DFT results

| crystal | space group | case | functional | result |
|---|---|---|---|---|
| Ge₃Se₄O₂ | P1, triclinic | (010) in-plane biaxial strain of -2.4% | PET-OMAD-S (machine-learned potential) | strain energy per atom 4.080 meV per atom; mean in-plane stress (negative in compression) -1.373 GPa |
| Ta₂W | I4/mmm, tetragonal | - | HSE12s | calculated energy band gap 0.00 eV |
| MgCd₂ZnO₄ | R3m, rhombohedral | - | r2SCAN meta-GGA | hole effective mass (harmonic mean over directions) 0.661 mₑ |
| Pd₂CuAs | Fm3̄m, cubic | - | DFT-LDA | calculated energy band gap 0.00 eV |